Calculations on Sr2NiO3Cl (100) (P4/nmm) (7.6 Å film) with DFT-LDA yield a magnetic moment of 0.15 Bohr magnetons per atom.
Calculations on a (100) film of LaRhSb2 (about 13 Å thick (on the ordered crystal's own axes)) with GGA-PBEsol yield a DOS near EF (about ±0.2 eV) of 0.658 states/eV per atom.
Calculations on C at the N position (next to 6 Ta) in Ta2MoN3 (P-6m2) (1 in 12) with r2SCAN meta-GGA yield an energy of substitution of 0.83 eV.
With DFT-LDA, we obtain for Y3PtIn5 (10-10) (P-62m) (19.2 Å film) a workfunction of 3.47 eV.